Simulation summary

r2SCAN+U run on MnTcI2Br4 in C2, No. 5 finished: formation energy from the elements = -0.73 eV atom⁻¹
r2SCAN meta-GGA run on Ta3Co3B2P in P-62m, No. 189 finished: formation energy from the elements = -0.64 eV atom⁻¹
HSE06 hybrid DFT run on RbYW2O8 in P-3m1, No. 164 finished: formation energy from the elements = -2.58 eV atom⁻¹
r2SCAN meta-GGA run on TaOsGe in F-43m, No. 216 finished: formation energy from the elements = -0.16 eV atom⁻¹